NiCp2 adsorbed on bare Ru(0001), adsorbed without dissociation, 0.99/nm² by r2SCAN+rVV10 (remark: partly dissociated, with a bond stretched by over 18%) -> shortest bond from adsorbate Ni to surface Ru 2.35 Å, shortest bond from adsorbate C to surface Ru 2.19 Å, shortest bond from adsorbate H to surface Ru 1.92 Å, largest change in Ni-C bond length on adsorption 1.492 Å, largest change in C-H bond length on adsorption 0.064 Å, largest change in C-C bond length on adsorption 0.048 Å